Q: What does r2SCAN meta-GGA give for Ag2 F8 Pa1 (space group Fmm2, #42)?
A: The ΔH_f is -2.80 eV per atom.

Task: estimate the r2SCAN+U result for Co3 Hg2 O8 (space group P-1, #2).
Answer: ΔH_f -0.75 eV per atom

Q: What does r2SCAN meta-GGA give for Al1 Hf1 Pt1 Rh1 (space group I-4m2, #119)?
A: The ΔH_f is -1.08 eV per atom.

Q: What does r2SCAN+rVV10 give for C15H14Cl2FNO3 (space group P-1, #2)?
A: The ΔH_f is -0.25 eV per atom.

Task: estimate the r2SCAN+rVV10 result for KLi2YI6 (space group R3).
Answer: ΔH_f -1.50 eV per atom

Q: What does r2SCAN meta-GGA give for Pt1 Rh1 V6 (space group Pm-3, #200)?
A: The ΔH_f is -0.42 eV per atom.

Task: estimate the r2SCAN meta-GGA result for Al5 Sc1 Y4 (space group P4/mmm, #123).
Answer: ΔH_f -0.44 eV per atom

Task: estimate the r2SCAN meta-GGA result for O4 Pa1 Rb2 (space group I4/mmm, #139).
Answer: ΔH_f -2.66 eV per atom

Task: estimate the r2SCAN+rVV10 result for Br6 Cd1 K1 Sb1 (space group P312, #149).
Answer: ΔH_f -1.07 eV per atom

Task: estimate the r2SCAN meta-GGA result for YMn3Al9 (space group C2/m).
Answer: ΔH_f -0.33 eV per atom

Q: What does r2SCAN meta-GGA give for Ba1 Ge2 Sr1 (space group Pmc21, #26)?
A: The ΔH_f is -0.69 eV per atom.

Task: estimate the r2SCAN+rVV10 result for Al1 Cu3 Te4 (space group I-42m, #121).
Answer: ΔH_f -0.22 eV per atom